Computed values

When Sb₄AsTe₇ (P-3m1) is calculated with rVV10, the lattice constant a is 4.440 Å and the lattice constant c is 23.22 Å.
We ran DFT-PBEsol on Ag₅In intermetallic (R32) and found that its density of states within about 0.4 eV of the Fermi level is 0.264 states/eV per atom.
We ran r2SCAN+D4 on a neutral Ca-on-Ag antisite in Ca3Ag2Zn7 (C2/m) (36-atom cell) and found that its density of states within about 0.4 eV of the Fermi level is 0.424 states/eV per atom.
When Pt2Al3 (P-3m1) is calculated with HISS, the density of states within about 0.4 eV of the Fermi level is 0.153 states/eV per atom.
We ran PET-MAD-S 1.6 (machine-learned potential) on Hg₈Zn₄Se₆Te₃S₃ (Cm) and found that its shear modulus (Hill average) is 15.89 GPa, its Young's modulus (Hill average) is 42.68 GPa, its highest zone-centre vibration of the computed cell is 263.1 cm⁻¹, its energy of mixing from Hg4Zn2Se3Te3 and Hg4Zn2Se3S3 in the P3m1 structure is 3.698 meV/atom, its Poisson's ratio (Hill average) is 0.343 and its longitudinal speed of sound in a polycrystal is 3.074 km/s.
We ran hybrid DFT (HSE06) on a (010) film of WSi2C3 (about 14 Å thick (on the ordered crystal's own axes)) and found that its density of states within about 0.2 eV of the Fermi level is 0.184 states/eV per atom.
When Si substituting for Ga in PdGaO2 (P63/mmc) (12.5% Si) is calculated with DFT (r2SCAN), the density of states within about 0.4 eV of the Fermi level is 0.206 states/eV per atom.
We ran rVV10 on the lead bismuth sulfide PbBi₂S₄ (R-3m) and found that its elastic constant C13 is 26.24 GPa, its elastic constant C33 is 48.27 GPa, its elastic constant C44 is 25.09 GPa and its Poisson's ratio (Hill average) is 0.258.
We ran HSE06+D3 on a nanosheet of ordered Hf₀.₇₅Zr₀.₂₅S₀.₅Se₁.₅ (Pm) (1 monolayer) and found that its theoretical band gap is 1.34 eV.
We ran DFT (r2SCAN) on Sc_Ba× in BaSc₂Pt₂ intermetallic (I4/mmm) (supercell of 25 atoms) and found that its density of states within about 0.4 eV of the Fermi level is 0.864 states/eV per atom.
We ran PBEsol+DMFT on V₃Mn₄Ga intermetallic (Pmmm) and found that its largest lasting moment of a d shell in the paramagnet is 1.198 μB and its largest instantaneous moment of a d shell is 2.319 μB.
When Au substituting for Zn in ZrZnInAl (Pmmm) (1 in 8) is calculated with hybrid DFT (HSE06), the density of states within about 0.4 eV of the Fermi level is 0.233 states/eV per atom.
We ran LAK on As_Al in NiAs-type AlP (substitution level 1/18) and found that its density of states within about 0.4 eV of the Fermi level is 0.115 states/eV per atom.
We ran TM on Zn_Al (site 1 of 2) in Ti₃TaAl₄ intermetallic (C2/m) (substitution level 1/16) and found that its density of states within about 0.4 eV of the Fermi level is 0.752 states/eV per atom.
When Au_Ir in ZrIr₂Cu intermetallic (P4/mmm) (x_Au = 6.25%) is calculated with DFT-PBEsol, the density of states within about 0.4 eV of the Fermi level is 0.589 states/eV per atom.
We ran hybrid DFT (HSE06) on the ordered Cd₀.₇₅Zn₀.₂₅Se₀.₇₅Te₀.₂₅ (010) surface (Cm) (4.3 Å thin film) and found that its ionization potential is 6.38 eV.
When Mn substituting for V in V3Co (Pm-3n) (1 in 24) is calculated with DFT (r2SCAN) (remark: doubtful), the lattice constant a is 4.614 Å, the mean distance from the doped site to its 14 nearest neighbours is 2.677 Å and the change in volume per atom is -0.103 %.
We ran DFT (r2SCAN) on a neutral In-on-Ga antisite (site 1 of 6) in InGa6Sb7 (P1) (28-atom cell, from the pure elements) and found that its defect formation energy is 0.08 eV.
We ran DFT-PBEsol on Ag_Cu in Cu₂HgSiS₂Te₂ (C2) (substitution level 1/8) and found that its substitution energy is 0.22 eV.
When a (010) slab of calcium vanadium oxide Ca₂VO₄ (thickness: approx. 14 Å, indexing: ordered cell) is calculated with hybrid DFT (HSE06), the ionization potential is 4.38 eV.
When Ni_Sn× in Sc₅Ni₂Sn intermetallic (Fmmm) (32-atom supercell, referenced to the pure elements) is calculated with DFT-PBEsol, the defect formation energy is 1.28 eV.
When a (0001)-oriented surface of Pt₂AuAg₃ intermetallic (P-3m1) (7.1 Å thin film) is calculated with r2SCAN+D3(BJ) (remark: doubtful), the work function is 4.86 eV.
We ran HSE06+D3(BJ) on Va_Se× (site 1 of 3) in ordered MoSe₁.₅Te₀.₅ (Pm) (supercell of 24 atoms) (remark: doubtful: the average over energy may be far from the value at the Fermi level itself, and can even change the other way) and found that its density of states within about 0.4 eV of the Fermi level is 0.206 states/eV per atom.
We ran DFT-PBEsol on BaZn3Ga (I4mm) and found that its density of states within about 0.2 eV of the Fermi level is 0.592 states/eV per atom, its shear modulus (Hill average) is 24.69 GPa, its Young's modulus (Hill average) is 64.15 GPa, its elastic constant C11 is 104.1 GPa, its elastic constant C12 is 12.58 GPa and its elastic constant C13 is 43.80 GPa.